MACE-MPA-0 (machine-learned potential) gives ZrCrSi4C6 (space group Pmm2) a formation energy of -0.1 eV/atom.
r2SCAN+rVV10 gives Fe$_2$MnGe$_3$ (space group Cmmm) a formation energy of -0.1 eV/atom.
PET-OMAD-S+D3(BJ) (machine-learned potential) gives LiI (space group P63/mmc) a formation energy of -1.5 eV/atom. Experiment gives LiI (cubic, Fm-3m) a formation enthalpy of -270.3 kJ/mol (298 K).
r²SCAN predicts that NbLaPb$_2$O$_6$ (space group C2/m) has a formation energy of -2.5 eV/atom.
GGA-PBEsol predicts that gadolinium orthotantalate (GdTaO$_4$) (space group I4$_1$/a) has a formation energy of -3.3 eV/atom.
PET-OMat-S (machine-learned potential) gives SnPb$_2$CdS$_4$ (space group C2/m) a formation energy of -0.5 eV/atom.
GGA-PBEsol predicts that NiSrSb$_2$O$_6$ (space group R3) has a formation energy of -1.6 eV/atom.
DFT-LDA gives Na3Ba2SrAsSb2 (space group Amm2) (remark: doubtful: it includes the strain energy of another functional's geometry) a formation energy of -1.0 eV/atom.
r²SCAN gives Sn$_2$Hg$_2$Sr (space group P2$_1$/m) a formation energy of -0.3 eV/atom.
r²SCAN gives ordered Ge$_{0.6}$Sn$_{0.4}$Se$_{0.2}$Te$_{0.8}$ (space group Cm) a formation energy of -0.1 eV/atom.
DFT-LDA predicts that arsenic(III) telluride (As$_2$Te$_3$) (space group C2/m) (remark: doubtful: a label or description may not fit the structure that was computed) has a formation energy of 0.0 eV/atom. Measurements on As2Te3 (monoclinic, C2/m) find a formation enthalpy of -37.7 kJ/mol (298.15 K).
DFT-LDA predicts that ordered WSe$_{1.5}$Te$_{0.5}$ (space group P3m1) (remark: doubtful: it includes the strain energy of another functional's geometry) has a formation energy of -0.5 eV/atom.
SevenNet-l3i5 (machine-learned potential) predicts that TaCo4Cu (space group F-43m) has a formation energy of -0.1 eV/atom.
vdW-DF predicts that ordered Hf$_{0.75}$Ti$_{0.25}$S$_{1.5}$Se$_{0.5}$ (space group C2/m) (remark: doubtful: it includes the strain energy of another functional's geometry) has a formation energy of -1.6 eV/atom.
GGA-PBEsol predicts that Ni$_2$CoPdB$_4$ (space group Pm) has a formation energy of -0.2 eV/atom.
TM predicts that Pt$_3$Co$_3$MoTi (space group P$\bar{4}$m2) (remark: doubtful: it includes the strain energy of another functional's geometry) has a formation energy of -0.3 eV/atom.
MACE-MPA-0 (machine-learned potential) gives Fe$_3$TiHfSb$_2$ (space group Cm) (ordered Cm structure) a formation energy of -0.3 eV/atom.
MS2 gives ordered HgAlSe$_{0.5}$Te$_{1.5}$ (space group C2) (remark: doubtful: it includes the strain energy of another functional's geometry) a formation energy of -0.2 eV/atom.
r²SCAN gives Ru$_3$AgNi$_2$Pt$_2$ (space group P1) a formation energy of 0.2 eV/atom.
WC gives Al$_4$RhRu (space group Cmmm) (remark: doubtful: it includes the strain energy of another functional's geometry) a formation energy of -0.7 eV/atom.
PET-OMAD-S (machine-learned potential) predicts that TiPt (space group R$\bar{3}$m) has a formation energy of -0.6 eV/atom.
r2SCAN-L gives Mn$_2$PbS$_6$ (space group P$\bar{3}$1m) (remark: not the ground state; doubtful: it includes the strain energy of another functional's geometry) a formation energy of -0.5 eV/atom.
PET-OMAD-S (machine-learned potential) predicts that LaRhP (space group P63/mmc) has a formation energy of -1.3 eV/atom.
MS1 predicts that Ni2Cu3 (space group P-3m1) (remark: doubtful: it includes the strain energy of another functional's geometry) has a formation energy of 0.3 eV/atom.
GGA-PBEsol predicts that WCu2Zn (space group P4/mmm) has a formation energy of 0.1 eV/atom.
rSCAN predicts that In2RuAlO6 (space group R-3) (remark: doubtful: it includes the strain energy of another functional's geometry) has a formation energy of -1.9 eV/atom.
r2SCAN+D3(BJ) gives C6H4ClN3 (space group Fdd2) a formation energy of 0.1 eV/atom.
BEEF-vdW gives RhTi$_2$ (space group I4/mmm) a formation energy of -0.6 eV/atom.
PBEsol+D3(BJ) gives C$_{20}$H$_{12}$N$_4$S$_4$ (space group C2/c) (remark: doubtful: it includes the strain energy of another functional's geometry) a formation energy of 0.0 eV/atom.
TM predicts that InGa$_4$P$_3$Bi$_2$ (space group R3m) (remark: doubtful: it includes the strain energy of another functional's geometry) has a formation energy of 0.0 eV/atom.
r²SCAN gives Pd$_5$CrP (space group P4/mmm) (remark: doubtful: it includes the strain energy of another functional's geometry) a formation energy of -0.4 eV/atom.
HSE gives VPd3 (space group P63/mmc) (remark: doubtful: it includes the strain energy of another functional's geometry) a formation energy of -0.4 eV/atom.